First-principles data

When SiCl(OH)⁻(g) → SiCl(g) + OH⁻(g) is calculated with ωB97M-V//ωB97X-D3(BJ) (remark: not checked against measurements), the ΔE_diss(0 K) is 3.99 eV. We ran ωB97M-V//ωB97X-D3(BJ) on the gas-phase dissociation Ti(MeCp)I3⁺ (rearranged) → Ti(MeCp)I2⁺ + I (remark: not checked against measurements) and found that its ΔE_diss(0 K) is 1.24 eV. When the gas-phase dissociation SnH2Et2⁻ → SnH2Et + C2H5⁻ is calculated with ωB97M-V//ωB97X-D3(BJ) (remark: not checked against measurements; the ion is at best metastable), the ΔE_diss(0 K) is 2.33 eV. When the gas-phase dissociation iPrNH2⁺ → iPr⁺ + NH2 (parent molecule: isopropylamine) is calculated with ωB97M-V//ωB97X-D3(BJ) (remark: not checked against measurements), the ΔE_diss(0 K) is 2.21 eV. When the gas-phase dissociation WCp(CO)2(NO)⁺ → W(CO)2(NO)⁺ + Cp is calculated with ωB97M-V//ωB97X-D3(BJ) (remark: not checked against measurements), the ΔE_diss(0 K) is 5.18 eV. When the gas-phase dissociation TiCp2Cl2⁻ → TiCpCl2 + Cp⁻ is calculated with ωB97M-V//ωB97X-D3(BJ) (remark: not checked against measurements), the ΔE_diss(0 K) is 2.46 eV. When the gas-phase dissociation Se(NMe2)(OH)⁺ → Se(OH)⁺ + NMe2 is calculated with ωB97M-V//ωB97X-D3(BJ) (remark: not checked against measurements), the ΔE_diss(0 K) is 3.58 eV. When the gas-phase dissociation ScCl3(OMe2)⁻ → ScCl2(OMe2)⁻ + Cl is calculated with ωB97M-V//ωB97X-D3(BJ) (remark: not checked against measurements; a ground state's spin is unsure; spin-contaminated), the ΔE_diss(0 K) is 5.73 eV. We ran ωB97M-V//ωB97X-D3(BJ) on the gas-phase dissociation Rh(OMe)⁻ → Rh + OCH3⁻ (remark: not checked against measurements; a ground state's spin is unsure; spin-contaminated; an atom's spin-orbit lowering may be too small) and found that its ΔE_diss(0 K) is 2.16 eV. We ran ωB97M-V//ωB97X-D3(BJ) on the gas-phase dissociation SiH(NMe2)⁻ → Si(NMe2)⁻ + H (remark: not checked against measurements; a ground state's spin is unsure; more diffuse functions might bind the anion more; the ion is at best metastable) and found that its ΔE_diss(0 K) is 3.19 eV. When the gas-phase dissociation 4-NCC6H4NH2⁻ → C7H5N2 (SMILES N#Cc1ccc([NH])cc1) + H⁻ (parent molecule: 4-aminobenzonitrile) is calculated with ωB97M-V//ωB97X-D3(BJ) (remark: not checked against measurements; more diffuse functions might bind the anion more; the ion is at best metastable; a dipole-bound anion wouldn't show in this basis), the ΔE_diss(0 K) is 2.99 eV. We ran ωB97M-V//ωB97X-D3(BJ) on loss of H⁺ from gas-phase NHCl⁺ leaving neutral NCl (remark: not checked against measurements; a ground state's spin is unsure) and found that its ΔE_diss(0 K) is 6.31 eV. We ran ωB97M-V//ωB97X-D3(BJ) on the gas-phase dissociation SiHFI⁻ → SiHI + F⁻ (remark: not checked against measurements) and found that its ΔE_diss(0 K) is 4.07 eV. When the gas-phase dissociation nacnac⁻ → CH3NCCHC(CH3)NCH3⁻ + CH3 (parent molecule: the neutral radical of the N,N'-dimethyl-2,4-pentanediiminato ligand) is calculated with ωB97M-V//ωB97X-D3(BJ) (remark: not checked against measurements), the ΔE_diss(0 K) is 3.36 eV. We ran ωB97M-V//ωB97X-D3(BJ) on the gas-phase dissociation TiCpF3⁺ → TiF3 + Cp⁺ (remark: not checked against measurements) and found that its ΔE_diss(0 K) is 1.92 eV. When the gas-phase dissociation IrH⁻ → Ir⁻ + H is calculated with ωB97M-V//ωB97X-D3(BJ) (remark: not checked against measurements; includes a large, rough spin-orbit shift), the ΔE_diss(0 K) is 2.77 eV. We ran ωB97M-V//ωB97X-D3(BJ) on the gas-phase dissociation GaMe2F⁺ → GaMeF⁺ + CH3 (remark: not checked against measurements) and found that its ΔE_diss(0 K) is 0.89 eV. We ran ωB97M-V//ωB97X-D3(BJ) on the gas-phase dissociation InMe2⁻ → InMe⁻ + CH3 (remark: not checked against measurements) and found that its ΔE_diss(0 K) is 2.24 eV. We ran ωB97M-V//ωB97X-D3(BJ) on the gas-phase dissociation ZrCp(NMe2)3⁺ → Zr(NMe2)3⁺ + Cp (remark: not checked against measurements) and found that its ΔE_diss(0 K) is 2.69 eV. We ran ωB97M-V//ωB97X-D3(BJ) on the gas-phase dissociation InF(NH2)2⁺ → InF(NH2) + NH2⁺ (remark: not checked against measurements) and found that its ΔE_diss(0 K) is 5.05 eV. When the gas-phase dissociation ZnH(SMe)⁺ → ZnH⁺ + SMe is calculated with ωB97M-V//ωB97X-D3(BJ) (remark: not checked against measurements), the ΔE_diss(0 K) is 2.42 eV. When Cl⁺ loss from the rearranged gas-phase TaCl5(C2H4)⁺ ion to give TaCl4(C2H4) is calculated with ωB97M-V//ωB97X-D3(BJ) (remark: not checked against measurements), the ΔE_diss(0 K) is 7.02 eV. We ran ωB97M-V//ωB97X-D3(BJ) on the gas-phase dissociation Ga(NMe2)3⁻ → Ga(NMe2)2⁻ + NMe2 (remark: not checked against measurements) and found that its ΔE_diss(0 K) is 1.56 eV. We ran ωB97M-V//ωB97X-D3(BJ) on the gas-phase dissociation TiCl3(acac)⁺ → TiCl3⁺ + acac (acac: acetylacetonato) (remark: not checked against measurements) and found that its ΔE_diss(0 K) is 3.73 eV.